Computed values

With PBEsol, we obtain for the (010) surface plane of calcium tungstate (CaWO4) (space group P2/c, #13) (5.8 Å film) a CBM depth below vacuum of 3.23 eV. Calculations on the Ba2SrWO6 (010) surface (space group C2/m, #12) (12.0 Å film) with PBEsol yield a CBM depth below vacuum of 2.08 eV. With HISS, we obtain for a two-dimensional structure of W3Mo2S6Se4 (space group Cm, #8) (1 layer) a CBM depth below vacuum of 3.94 eV. Calculations on the (010) surface of BaCu2Sb2Se6 (space group P-1) (6.8 Å film) with PBEsol yield a CBM depth below vacuum of 4.73 eV. Calculations on the MgPb2SSe2 (010) surface (space group Imm2, #44) (8.8 Å film) with rSCAN yield a CBM depth below vacuum of 3.43 eV. Calculations on the Fr2AsOF5 (100) surface (space group I4mm, #107) (6.4 Å film) with LDA yield a CBM depth below vacuum of 2.49 eV. With HSE06, we obtain for the CaMnF6 (001) surface (space group Fm-3m, #225) (12.1 Å film) a CBM depth below vacuum of 5.61 eV. Calculations on the (010) surface of Cd2HgS2Te (space group Imm2) (12.9 Å film) with TPSS yield a CBM depth below vacuum of 4.30 eV. With r2SCAN, we obtain for the ordered Cs0.4Li0.6At (010) surface (space group C2/m, #12) (9.6 Å film) a CBM depth below vacuum of 1.99 eV. With LDA, we obtain for the (10-11) surface of Li2ZrF6 (space group P-31m) (6.3 Å film) a CBM depth below vacuum of 3.36 eV. With r²SCAN+rVV10, we obtain for a two-dimensional structure of WSeTe (space group Pmmn, #59) (1 layer) a CBM depth below vacuum of 3.70 eV. With r2SCAN, we obtain for a sheet of TiSnS3Se (remark: doubtful) a CBM depth below vacuum of 6.35 eV.